Relaxed structures from a DFT study of interstitial H near the interface of HfO2 on GaAs(110)

They can include metastable forms and reference structures, such as a clean host or a free molecule. Learned potentials proposed many of the starting structures, and made any amorphous part.

A periodic cell (As48Ga48H5Hf39O78, net moment 1 μB), relaxed in r2SCAN:
218
Lattice="11.3358 0 0 0 12.0234 0 -0.0142 0.5917 27.5038" pbc="T T T"
Ga 8.213 2.274 0.108
As 1.248 0.111 0.301
As 6.899 4.374 0.283
Ga 2.833 2.05 0.436
As 1.323 4.042 0.432
Ga 8.69 10.382 0.479
Ga 8.5 6.168 0.627
As 7.338 8.325 0.647
Ga 2.656 10.157 0.572
As 1.293 8.08 0.712
Ga 2.628 6.028 0.799
Ga 5.857 0.191 2.199
As 9.813 2.181 2.198
Ga 0.019 0.236 2.402
As 4.297 2.117 2.418
Ga 5.657 4.171 2.407
As 4.319 10.251 2.358
Ga 11.308 4.089 2.46
As 4.324 6.206 2.499
Ga 5.697 8.242 2.496
As 9.946 6.143 2.563
As 9.954 10.262 2.552
Ga 11.24 8.211 2.679
Ga 8.516 2.152 4.311
As 1.431 0.228 4.427
As 7.087 0.161 4.356
Ga 2.916 2.176 4.447
As 7.067 4.136 4.419
As 1.459 4.167 4.412
Ga 2.888 10.279 4.389
Ga 2.851 6.206 4.484
Ga 8.441 6.151 4.487
As 7.095 8.202 4.493
As 1.492 8.251 4.499
Ga 8.512 10.212 4.519
As 9.931 2.159 6.341
Ga 5.693 0.178 6.376
Ga 0.017 4.172 6.402
Ga 5.674 4.178 6.449
As 4.254 10.216 6.43
Ga 0.018 0.159 6.454
As 4.272 2.171 6.478
As 9.869 6.143 6.469
As 4.27 6.192 6.489
H 1.083 6.534 6.459
Ga 0.1 8.078 6.533
Ga 5.669 8.207 6.479
As 9.985 10.136 6.488
Ga 8.517 2.177 8.355
As 1.455 4.198 8.389
As 7.127 12.175 8.365
As 1.408 0.191 8.492
Ga 2.843 2.176 8.476
As 7.08 4.168 8.457
Ga 2.867 6.205 8.514
Ga 8.48 6.184 8.488
As 7.087 8.209 8.48
Ga 2.849 10.241 8.457
Ga 8.562 10.175 8.491
As 1.47 8.214 8.568
As 9.974 2.206 10.338
Ga 5.688 12.191 10.346
Ga 0.063 4.201 10.374
As 4.241 2.151 10.487
Ga 5.63 4.172 10.455
As 4.27 6.205 10.537
As 9.931 6.177 10.46
Ga 5.648 8.237 10.468
As 4.208 10.225 10.481
As 9.992 10.166 10.518
Ga 0.022 12.212 10.547
Ga 0.046 8.152 10.561
As 7.278 12.192 12.219
Ga 8.501 2.282 12.26
As 1.523 4.173 12.339
As 7.034 4.194 12.446
Ga 8.386 6.217 12.369
As 7.027 8.234 12.468
Ga 8.567 10.129 12.507
Ga 2.739 10.215 12.503
Ga 2.909 2.132 12.588
As 1.46 8.117 12.587
As 1.365 12.235 12.645
Ga 2.975 6.144 12.663
Ga 5.669 12.111 13.94
As 10.018 2.337 14.212
Ga 11.324 4.497 14.157
As 9.672 6.242 14.417
Ga 11.178 8.197 14.427
As 4.157 10.235 14.418
Ga 5.694 4.165 14.53
Ga 5.65 8.252 14.521
As 4.337 2.072 14.575
Ga 11.125 12.226 14.633
As 9.792 10.194 14.687
As 4.302 6.187 14.765
H 8.962 2.394 15.296
O 1.164 5.057 15.431
O 6.492 11.692 15.597
H 6.598 8.484 15.739
O 7.026 4.133 15.958
O 0.405 8.024 16.323
O 0.082 0.726 16.518
Hf 4.37 11.94 16.622
Hf 8.33 5.625 16.739
Hf 1.563 6.261 16.83
O 8.662 7.904 17.217
O 9.068 3.831 17.311
Hf 10.242 9.076 17.334
O 6.53 6.311 17.433
Hf 7.236 11.625 17.384
O 3.083 1.201 17.476
O 5.856 1.207 17.471
O 2.733 10.762 17.482
Hf 10.392 2.342 17.646
Hf 6.926 2.878 17.621
O 3.235 7.502 17.632
O 8.532 1.323 17.691
O 2.887 4.93 17.718
O 5.377 10.523 17.778
O 8.981 10.669 17.818
O 5.093 3.794 17.851
O 0.228 5.54 18.047
Hf 4.637 5.955 18.01
Hf 1.297 12.2 18.063
O 1.082 2.478 18.206
Hf 3.211 3.033 18.386
Hf 3.706 9.307 18.478
O 8.715 5.963 18.748
O 0.07 10.431 18.678
Hf 7.422 7.584 18.931
O 10.811 0.948 19.136
O 10.632 7.949 19.056
O 5.279 7.773 19.233
O 7.25 11.807 19.493
Hf 10.547 5.942 19.645
Hf 9.325 11.707 19.606
O 7.158 3.234 19.659
O 10.42 3.475 19.679
O 2.155 9.078 19.864
O 7.698 9.29 19.887
O 1.931 0.682 19.991
O 4.346 2.149 20.043
O 4.918 5.239 19.982
O 2.256 3.755 20.057
O 4.203 10.379 20.22
Hf 0.72 2.419 20.44
Hf 0.165 9.164 20.375
Hf 6.279 10.491 20.648
O 7.251 6.832 20.829
Hf 8.779 3.403 20.933
O 8.93 1.261 20.977
Hf 5.531 3.461 20.969
O 0.672 6.394 21.043
O 10.133 10.612 21.09
Hf 3.492 0.595 21.244
O 9.41 5.294 21.233
Hf 5.26 6.804 21.264
O 3.288 7.073 21.451
Hf 2.266 5.172 21.56
O 5.425 12.112 21.619
O 10.045 8.045 21.685
Hf 3.125 9.17 21.743
O 5.293 8.834 21.879
O 0.163 1.286 22.09
O 0.888 3.704 22.116
O 7.219 4.344 22.121
O 4.108 4.286 22.246
O 1.14 8.926 22.236
O 7.535 10.86 22.343
O 2.893 1.874 22.586
Hf 8.18 6.268 22.582
O 3.055 11.065 22.574
O 5.932 2.321 22.711
Hf 9.196 9.581 22.742
Hf 9.666 0.898 22.868
O 9.324 2.996 22.858
Hf 0.202 7.252 23.066
O 5.871 6.509 23.184
O 7.743 8.271 23.342
O 1.78 5.894 23.383
Hf 6.259 12.276 23.411
O 9.994 6.057 23.621
Hf 0.941 2.425 23.75
O 10.031 11.146 23.803
Hf 5.802 8.653 23.916
O 3.535 8.816 23.938
Hf 4.224 3.047 23.963
Hf 7.598 3.188 24.011
O 7.912 1.142 24.053
O 10.255 8.604 24.185
O 5.537 10.606 24.307
O 4.59 0.962 24.495
O 7.812 5.33 24.485
O 10.709 1.453 24.618
Hf 3.41 11.393 24.562
O 1.718 12.452 24.67
O 2.424 3.22 24.839
O 4.007 5.047 24.789
O 0.181 4.226 24.896
O 5.92 3.535 25.019
Hf 5.819 5.687 25.201
O 0.884 7.28 25.168
Hf 2.033 5.257 25.291
O 0.962 9.881 25.327
Hf 9.816 5.093 25.382
Hf 11.302 11.676 25.401
O 5.685 7.626 25.568
Hf 2.554 8.541 25.664
O 8.817 3.375 25.785
Hf 10.733 8.581 26.088
O 3.419 10.317 26.312
O 3.114 6.774 26.423
O 9.74 6.79 26.57
O 10.011 10.436 26.604
H 3.88 2.624 26.791
H 6.42 8.887 26.958
As 7.035 0.713 27.494

A periodic cell (As48Ga48H5Hf39O78, net moment 1 μB), relaxed in r2SCAN:
218
Lattice="11.3358 0 0 0 12.0234 0 -0.0142 0.5917 27.5038" pbc="T T T"
Ga 8.204 2.275 0.105
As 1.25 0.11 0.299
As 6.888 4.375 0.281
Ga 2.827 2.054 0.432
As 1.321 4.047 0.428
Ga 8.684 10.383 0.475
Ga 8.49 6.168 0.622
As 7.33 8.326 0.648
Ga 2.659 10.157 0.572
As 1.293 8.083 0.701
Ga 2.627 6.032 0.797
Ga 5.838 0.194 2.192
As 9.82 2.182 2.186
Ga 0.017 0.233 2.397
As 4.29 2.124 2.413
Ga 5.652 4.178 2.41
As 4.305 10.247 2.374
Ga 11.306 4.095 2.454
As 4.313 6.213 2.508
Ga 5.693 8.245 2.502
As 9.953 10.258 2.544
As 9.941 6.146 2.552
Ga 11.245 8.206 2.666
As 7.083 0.189 4.335
Ga 8.528 2.165 4.294
As 1.43 0.218 4.423
Ga 2.917 2.166 4.446
As 7.085 4.144 4.405
As 1.462 4.16 4.406
Ga 2.862 10.242 4.411
Ga 2.85 6.196 4.498
Ga 8.46 6.159 4.494
As 1.444 8.214 4.525
As 7.095 8.203 4.497
Ga 8.483 10.233 4.49
As 9.928 2.189 6.341
Ga 0.022 0.197 6.448
Ga 5.706 0.189 6.36
Ga 0.029 4.182 6.394
Ga 5.7 4.165 6.432
As 4.273 10.238 6.428
As 4.279 2.174 6.472
As 4.297 6.164 6.488
As 9.91 6.17 6.463
Ga 5.665 8.21 6.484
Ga 11.275 8.203 6.464
As 9.917 10.226 6.482
H 2.522 8.184 6.943
As 1.606 8.195 8.286
Ga 8.521 2.188 8.363
As 1.447 4.178 8.393
As 7.115 12.196 8.369
As 1.4 0.209 8.496
Ga 2.854 2.174 8.474
As 7.09 4.178 8.453
Ga 2.919 6.116 8.533
Ga 8.501 6.186 8.472
As 7.095 8.208 8.476
Ga 8.537 10.198 8.509
Ga 2.886 10.306 8.469
As 9.976 2.206 10.346
Ga 0.061 4.2 10.383
Ga 5.688 12.203 10.355
As 4.242 2.159 10.491
Ga 5.643 4.171 10.455
As 9.934 6.176 10.455
Ga 0.083 8.133 10.526
Ga 5.655 8.239 10.461
As 4.217 10.231 10.5
As 10.013 10.157 10.499
As 4.279 6.203 10.563
Ga 0.02 12.214 10.556
As 7.29 12.186 12.217
Ga 8.504 2.278 12.267
As 1.526 4.174 12.343
As 7.038 4.189 12.45
Ga 8.39 6.214 12.367
As 7.035 8.233 12.461
Ga 8.587 10.12 12.496
Ga 2.741 10.212 12.516
Ga 2.91 2.134 12.592
As 1.465 8.115 12.586
As 1.369 12.234 12.648
Ga 2.974 6.145 12.687
Ga 5.678 12.105 13.939
As 10.023 2.338 14.217
Ga 11.327 4.499 14.16
As 9.675 6.244 14.416
Ga 11.186 8.197 14.428
As 4.166 10.231 14.424
Ga 5.698 4.161 14.532
Ga 5.664 8.252 14.519
As 4.345 2.066 14.573
Ga 11.127 12.226 14.634
As 9.797 10.192 14.682
As 4.317 6.187 14.775
H 8.969 2.392 15.303
O 1.173 5.066 15.427
O 6.498 11.694 15.597
H 6.616 8.485 15.733
O 7.029 4.132 15.957
O 0.405 8.025 16.33
O 0.082 0.724 16.519
Hf 4.371 11.943 16.623
Hf 8.331 5.626 16.739
Hf 1.561 6.264 16.834
O 8.663 7.904 17.216
O 9.068 3.833 17.313
Hf 10.242 9.076 17.335
O 6.531 6.311 17.431
Hf 7.237 11.626 17.386
O 3.083 1.203 17.474
O 5.856 1.208 17.472
O 2.734 10.764 17.481
Hf 10.391 2.343 17.645
Hf 6.926 2.879 17.621
O 3.233 7.503 17.631
O 8.531 1.325 17.691
O 2.885 4.932 17.721
O 5.092 3.795 17.847
O 5.378 10.524 17.778
O 8.983 10.672 17.816
O 0.223 5.538 18.044
Hf 4.636 5.957 18.006
Hf 1.297 12.201 18.063
O 1.082 2.479 18.205
Hf 3.211 3.034 18.386
Hf 3.706 9.308 18.478
O 8.714 5.964 18.749
O 0.07 10.433 18.68
Hf 7.421 7.585 18.93
O 10.811 0.949 19.136
O 10.631 7.949 19.057
O 5.278 7.774 19.23
O 7.252 11.809 19.494
Hf 10.545 5.941 19.644
Hf 9.326 11.708 19.606
O 7.158 3.235 19.659
O 10.42 3.476 19.679
O 2.154 9.078 19.863
O 7.697 9.291 19.884
O 1.931 0.683 19.99
O 4.345 2.151 20.041
O 4.919 5.24 19.979
O 2.255 3.756 20.057
O 4.202 10.381 20.219
Hf 0.72 2.42 20.441
Hf 0.165 9.165 20.375
Hf 6.278 10.492 20.647
O 7.25 6.834 20.828
Hf 8.778 3.404 20.933
O 8.931 1.263 20.977
Hf 5.53 3.462 20.968
O 0.671 6.395 21.041
O 10.133 10.613 21.09
Hf 3.492 0.596 21.243
O 9.408 5.295 21.233
Hf 5.259 6.804 21.262
O 3.287 7.074 21.448
Hf 2.265 5.173 21.558
O 5.425 12.113 21.618
O 10.044 8.046 21.685
Hf 3.125 9.171 21.742
O 5.292 8.835 21.876
O 0.162 1.288 22.09
O 0.887 3.706 22.116
O 7.217 4.345 22.12
O 4.108 4.288 22.244
O 1.14 8.926 22.236
O 7.534 10.861 22.342
O 2.891 1.876 22.584
Hf 8.178 6.27 22.582
O 3.054 11.066 22.573
O 5.931 2.322 22.71
Hf 9.195 9.582 22.742
Hf 9.664 0.9 22.868
O 9.322 2.998 22.858
Hf 0.2 7.253 23.065
O 5.87 6.51 23.182
O 7.742 8.272 23.341
O 1.778 5.896 23.381
Hf 6.258 12.277 23.41
O 9.992 6.058 23.62
Hf 0.939 2.427 23.75
O 10.029 11.147 23.803
Hf 5.801 8.655 23.914
O 3.535 8.816 23.935
Hf 4.221 3.049 23.961
Hf 7.595 3.189 24.009
O 7.91 1.143 24.053
O 10.255 8.605 24.183
O 5.535 10.607 24.305
O 4.588 0.964 24.493
O 7.81 5.331 24.484
O 10.707 1.455 24.619
Hf 3.408 11.395 24.561
O 1.716 12.455 24.669
O 2.423 3.221 24.838
O 4.005 5.049 24.786
O 0.179 4.227 24.895
O 5.918 3.536 25.018
Hf 5.816 5.689 25.199
O 0.882 7.281 25.166
Hf 2.031 5.259 25.29
O 0.961 9.884 25.321
Hf 9.813 5.094 25.381
Hf 11.301 11.677 25.4
O 5.686 7.628 25.566
Hf 2.552 8.543 25.662
O 8.812 3.377 25.786
Hf 10.732 8.581 26.087
O 3.419 10.318 26.31
O 3.115 6.776 26.421
O 9.735 6.792 26.567
O 10.008 10.436 26.601
H 3.877 2.627 26.79
H 6.406 8.891 26.963
As 7.026 0.712 27.49

A periodic cell (As48Ga48H5Hf39O78, charge +1), relaxed in r2SCAN:
218
Lattice="11.3358 0 0 0 12.0234 0 -0.0142 0.5917 27.5038" pbc="T T T"
Ga 8.212 2.267 0.085
As 1.274 0.11 0.288
As 6.907 4.37 0.274
Ga 2.851 2.049 0.421
As 1.342 4.035 0.43
Ga 8.704 10.378 0.47
Ga 8.511 6.16 0.617
As 7.353 8.32 0.634
Ga 2.669 10.151 0.559
As 1.302 8.081 0.714
Ga 2.632 6.03 0.77
Ga 5.864 0.188 2.19
As 9.837 2.166 2.172
Ga 0.048 0.233 2.38
As 4.314 2.116 2.408
Ga 11.316 4.081 2.439
Ga 5.675 4.165 2.39
As 4.347 6.21 2.449
As 4.323 10.246 2.359
As 9.969 6.141 2.547
Ga 5.717 8.253 2.476
As 9.986 10.262 2.538
Ga 11.263 8.205 2.682
As 7.096 0.173 4.346
Ga 8.557 2.139 4.278
As 1.446 0.213 4.421
Ga 2.936 2.155 4.428
As 1.47 4.143 4.4
As 7.131 4.13 4.377
Ga 2.821 6.189 4.37
Ga 2.886 10.246 4.383
Ga 8.496 6.157 4.483
As 1.475 8.219 4.55
As 7.154 8.218 4.454
Ga 8.537 10.244 4.484
As 4.511 6.183 6.167
As 9.943 2.184 6.337
Ga 0.041 0.194 6.448
Ga 5.709 0.177 6.37
Ga 5.782 4.082 6.406
Ga 0.024 4.191 6.378
Ga 5.766 8.294 6.445
As 4.26 10.218 6.423
As 4.28 2.165 6.469
As 9.933 6.184 6.463
Ga 0.009 8.188 6.513
As 9.96 10.207 6.488
H 3.695 6.158 7.467
Ga 8.529 2.183 8.356
As 1.425 4.147 8.401
As 7.123 12.19 8.369
As 1.419 0.188 8.491
Ga 2.879 2.156 8.488
As 7.099 4.183 8.458
Ga 8.518 6.191 8.466
As 1.403 8.249 8.534
As 7.105 8.207 8.482
Ga 2.871 10.238 8.462
Ga 8.556 10.198 8.504
Ga 2.569 6.196 8.949
As 9.965 2.189 10.349
Ga 0.032 4.182 10.408
Ga 5.693 12.199 10.354
As 4.242 2.151 10.505
Ga 5.633 4.157 10.451
As 9.928 6.178 10.463
Ga 5.651 8.272 10.465
As 4.203 10.238 10.49
As 9.983 10.185 10.526
As 4.292 6.216 10.627
Ga 0.019 8.169 10.579
Ga 0.038 12.212 10.557
As 7.271 12.196 12.228
Ga 8.493 2.282 12.273
As 1.518 4.174 12.349
As 7.03 4.2 12.442
Ga 8.382 6.221 12.371
As 7.027 8.239 12.46
Ga 8.562 10.139 12.52
Ga 2.733 10.218 12.521
Ga 2.904 2.136 12.608
As 1.45 8.125 12.593
Ga 2.953 6.147 12.748
As 1.362 12.238 12.656
Ga 5.659 12.115 13.947
As 10.014 2.349 14.215
Ga 11.316 4.51 14.166
As 9.663 6.25 14.416
Ga 11.163 8.208 14.434
As 4.157 10.232 14.423
Ga 5.697 4.165 14.536
Ga 5.659 8.263 14.522
As 4.335 2.08 14.58
Ga 11.11 12.235 14.645
As 9.777 10.203 14.688
As 4.326 6.194 14.794
H 8.958 2.414 15.297
O 1.179 5.101 15.403
O 6.481 11.695 15.598
H 6.625 8.495 15.723
O 7.024 4.133 15.95
O 0.395 8.036 16.317
O 0.074 0.729 16.515
Hf 4.365 11.94 16.634
Hf 8.324 5.633 16.745
Hf 1.55 6.271 16.841
O 8.657 7.902 17.215
O 9.055 3.834 17.315
Hf 10.235 9.076 17.343
O 6.523 6.312 17.428
Hf 7.235 11.631 17.385
O 3.074 1.203 17.472
O 5.846 1.209 17.473
O 2.728 10.764 17.483
Hf 6.918 2.881 17.62
O 3.22 7.503 17.631
O 8.523 1.327 17.68
Hf 10.382 2.349 17.655
O 2.872 4.933 17.717
O 5.082 3.798 17.84
O 5.372 10.524 17.78
O 8.978 10.672 17.814
O 0.197 5.531 18.023
Hf 4.627 5.955 18.007
Hf 1.289 12.202 18.063
O 1.074 2.478 18.202
Hf 3.203 3.034 18.383
Hf 3.699 9.307 18.481
O 0.062 10.432 18.681
O 8.705 5.967 18.752
Hf 7.411 7.587 18.932
O 10.803 0.947 19.135
O 10.634 7.945 19.052
O 5.27 7.774 19.229
O 7.248 11.808 19.489
Hf 10.54 5.937 19.641
Hf 9.322 11.703 19.609
O 7.152 3.233 19.655
O 10.414 3.474 19.676
O 2.149 9.078 19.863
O 7.697 9.293 19.882
O 1.925 0.683 19.988
O 4.338 2.151 20.036
O 4.912 5.239 19.976
O 2.247 3.757 20.052
O 4.196 10.382 20.22
Hf 0.716 2.418 20.442
Hf 0.162 9.162 20.376
Hf 6.273 10.491 20.644
O 7.243 6.835 20.827
Hf 8.772 3.401 20.931
O 8.926 1.261 20.977
Hf 5.524 3.46 20.963
O 0.667 6.393 21.034
O 10.131 10.611 21.092
Hf 3.489 0.593 21.239
O 9.405 5.292 21.228
Hf 5.252 6.801 21.262
O 3.282 7.074 21.447
Hf 2.262 5.171 21.554
O 5.424 12.116 21.612
O 10.042 8.044 21.682
Hf 3.122 9.171 21.741
O 5.29 8.833 21.873
O 0.16 1.285 22.09
O 0.887 3.703 22.116
O 7.213 4.344 22.115
O 4.104 4.287 22.24
O 1.137 8.926 22.237
O 7.531 10.859 22.339
O 2.891 1.872 22.584
Hf 8.176 6.268 22.577
O 3.055 11.065 22.573
O 5.93 2.322 22.708
Hf 9.192 9.581 22.739
Hf 9.662 0.9 22.868
O 9.319 2.998 22.856
Hf 0.198 7.252 23.06
O 5.866 6.509 23.182
O 7.741 8.27 23.338
O 1.774 5.896 23.377
Hf 6.258 12.276 23.405
O 9.991 6.056 23.614
Hf 0.941 2.422 23.748
O 10.029 11.145 23.802
Hf 5.803 8.656 23.91
O 3.535 8.812 23.929
Hf 4.221 3.047 23.958
Hf 7.588 3.188 24.001
O 7.907 1.142 24.052
O 10.25 8.602 24.184
O 5.534 10.607 24.302
O 4.591 0.965 24.494
O 7.808 5.328 24.48
O 10.708 1.453 24.619
Hf 3.413 11.397 24.558
O 1.716 12.45 24.666
O 2.423 3.216 24.841
O 4.002 5.048 24.776
O 0.18 4.225 24.896
O 5.915 3.538 25.018
Hf 5.813 5.691 25.188
O 0.881 7.279 25.167
Hf 2.03 5.254 25.279
O 0.963 9.877 25.326
Hf 9.811 5.09 25.37
Hf 11.301 11.675 25.391
O 5.685 7.629 25.564
Hf 2.557 8.541 25.648
O 8.813 3.371 25.781
Hf 10.736 8.577 26.081
O 3.425 10.311 26.306
O 3.116 6.772 26.408
O 9.745 6.782 26.567
O 10.017 10.435 26.603
H 3.907 2.632 26.788
H 6.435 8.877 26.944
As 7.04 0.702 27.492

A periodic cell (As48Ga48H5Hf39O78, charge +1), relaxed in r2SCAN:
218
Lattice="11.3358 0 0 0 12.0234 0 -0.0142 0.5917 27.5038" pbc="T T T"
Ga 8.195 2.264 0.083
As 1.262 0.114 0.291
As 6.892 4.368 0.281
Ga 2.842 2.051 0.425
As 1.337 4.04 0.434
Ga 8.688 10.372 0.467
Ga 8.498 6.156 0.621
Ga 2.652 10.151 0.559
As 1.291 8.079 0.718
As 7.334 8.312 0.652
Ga 2.629 6.033 0.789
Ga 5.858 0.191 2.187
As 9.804 2.16 2.176
Ga 0.034 0.236 2.384
As 4.307 2.115 2.41
Ga 11.286 4.067 2.426
Ga 5.664 4.168 2.401
As 4.315 10.25 2.353
As 4.327 6.204 2.499
Ga 5.687 8.25 2.49
As 9.983 10.257 2.528
As 9.951 6.136 2.556
Ga 11.257 8.196 2.688
As 7.09 0.177 4.344
Ga 8.534 2.158 4.295
As 1.437 0.2 4.422
Ga 2.926 2.141 4.427
As 1.426 4.105 4.383
As 7.091 4.149 4.408
Ga 2.774 6.143 4.398
As 7.167 8.22 4.447
Ga 2.876 10.232 4.364
Ga 8.501 6.141 4.514
Ga 8.553 10.264 4.481
As 1.469 8.206 4.553
As 9.931 2.176 6.34
H 4.963 7.117 6.336
Ga 5.716 0.199 6.374
Ga 5.739 4.068 6.442
Ga 0.031 4.162 6.399
As 4.226 10.265 6.432
Ga 0.038 0.193 6.455
As 4.26 2.141 6.477
As 4.065 5.875 6.484
As 9.959 6.18 6.467
Ga 0.027 8.199 6.532
Ga 5.988 8.637 6.495
As 9.962 10.208 6.492
Ga 8.532 2.188 8.365
As 1.441 4.164 8.4
As 7.126 12.195 8.377
As 1.413 0.182 8.499
Ga 2.855 2.157 8.496
As 7.1 4.184 8.461
Ga 8.542 6.175 8.458
As 1.445 8.197 8.521
As 7.157 8.227 8.544
Ga 2.841 10.219 8.489
Ga 8.599 10.232 8.534
Ga 2.808 6.182 8.595
As 9.975 2.201 10.349
Ga 0.054 4.194 10.393
Ga 5.689 12.205 10.36
As 4.246 2.16 10.498
Ga 5.637 4.177 10.457
As 4.275 6.213 10.545
As 9.935 6.178 10.463
Ga 5.633 8.258 10.491
As 4.206 10.239 10.495
As 10.02 10.177 10.541
Ga 0.058 8.149 10.553
Ga 0.04 12.222 10.567
As 7.279 12.193 12.224
Ga 8.498 2.283 12.269
As 1.527 4.178 12.341
As 7.034 4.199 12.445
Ga 8.387 6.218 12.371
As 7.033 8.237 12.467
Ga 8.571 10.135 12.518
Ga 2.732 10.218 12.523
Ga 2.913 2.142 12.604
As 1.459 8.121 12.583
Ga 2.971 6.152 12.68
As 1.371 12.244 12.659
Ga 5.667 12.114 13.946
As 10.019 2.348 14.211
Ga 11.325 4.506 14.158
As 9.671 6.247 14.414
Ga 11.173 8.202 14.428
As 4.161 10.233 14.422
Ga 5.695 4.17 14.535
Ga 5.653 8.255 14.523
As 4.342 2.078 14.579
Ga 11.116 12.236 14.643
As 9.79 10.2 14.686
As 4.308 6.193 14.762
H 8.965 2.414 15.296
O 1.174 5.079 15.416
O 6.488 11.693 15.597
H 6.613 8.485 15.73
O 7.024 4.138 15.953
O 0.4 8.031 16.316
O 0.077 0.73 16.516
Hf 4.368 11.941 16.631
Hf 8.326 5.632 16.742
Hf 1.557 6.267 16.834
O 8.66 7.903 17.214
O 9.059 3.835 17.313
Hf 10.239 9.075 17.339
O 6.525 6.314 17.431
Hf 7.237 11.63 17.385
O 3.078 1.203 17.473
O 5.851 1.209 17.471
O 2.73 10.764 17.482
Hf 6.922 2.882 17.62
O 3.23 7.502 17.63
O 8.527 1.327 17.684
Hf 10.386 2.349 17.653
O 2.881 4.932 17.714
O 5.088 3.798 17.848
O 5.374 10.524 17.782
O 8.98 10.67 17.814
O 0.213 5.536 18.034
Hf 4.632 5.955 18.014
Hf 1.292 12.203 18.063
O 1.078 2.478 18.205
Hf 3.205 3.034 18.384
Hf 3.701 9.307 18.479
O 0.065 10.432 18.68
O 8.709 5.967 18.75
Hf 7.417 7.588 18.933
O 10.806 0.948 19.136
O 10.633 7.947 19.054
O 5.274 7.775 19.234
O 7.25 11.808 19.491
Hf 10.543 5.939 19.642
Hf 9.325 11.704 19.607
O 7.154 3.234 19.657
O 10.416 3.475 19.677
O 2.151 9.076 19.863
O 7.698 9.292 19.887
O 1.926 0.682 19.989
O 4.339 2.15 20.041
O 4.911 5.24 19.981
O 2.249 3.758 20.054
O 4.197 10.383 20.22
Hf 0.717 2.418 20.441
Hf 0.163 9.163 20.375
Hf 6.274 10.493 20.643
O 7.246 6.833 20.828
Hf 8.774 3.401 20.931
O 8.928 1.261 20.977
Hf 5.525 3.461 20.965
O 0.667 6.393 21.04
O 10.131 10.611 21.092
Hf 3.489 0.593 21.241
O 9.406 5.292 21.231
Hf 5.255 6.806 21.263
O 3.283 7.073 21.451
Hf 2.264 5.171 21.557
O 5.424 12.115 21.615
O 10.041 8.043 21.683
Hf 3.122 9.17 21.741
O 5.289 8.836 21.877
O 0.159 1.285 22.091
O 0.887 3.703 22.118
O 7.213 4.344 22.117
O 4.103 4.284 22.244
O 1.137 8.926 22.238
O 7.53 10.859 22.342
O 2.889 1.87 22.588
Hf 8.177 6.267 22.577
O 3.056 11.064 22.576
O 5.93 2.322 22.711
Hf 9.191 9.58 22.738
Hf 9.661 0.9 22.867
O 9.318 2.997 22.858
Hf 0.198 7.251 23.059
O 5.865 6.509 23.184
O 7.74 8.269 23.339
O 1.774 5.895 23.381
Hf 6.257 12.275 23.407
O 9.991 6.055 23.618
Hf 0.94 2.421 23.749
O 10.028 11.144 23.802
Hf 5.804 8.656 23.913
O 3.533 8.813 23.935
Hf 4.218 3.046 23.96
Hf 7.585 3.187 24
O 7.906 1.142 24.055
O 10.249 8.601 24.183
O 5.533 10.607 24.308
O 4.589 0.963 24.496
O 7.807 5.327 24.481
O 10.707 1.452 24.62
Hf 3.412 11.395 24.56
O 1.713 12.445 24.671
O 2.421 3.216 24.844
O 3.999 5.049 24.782
O 0.178 4.225 24.901
O 5.913 3.538 25.02
Hf 5.81 5.691 25.188
O 0.88 7.277 25.171
Hf 2.027 5.254 25.283
O 0.957 9.874 25.334
Hf 9.808 5.089 25.373
Hf 11.296 11.673 25.392
O 5.686 7.629 25.567
Hf 2.554 8.538 25.653
O 8.808 3.372 25.786
Hf 10.731 8.574 26.081
O 3.417 10.311 26.311
O 3.114 6.773 26.424
O 9.736 6.781 26.573
O 10.004 10.43 26.603
H 3.9 2.631 26.792
H 6.407 8.865 26.968
As 7.025 0.696 27.487
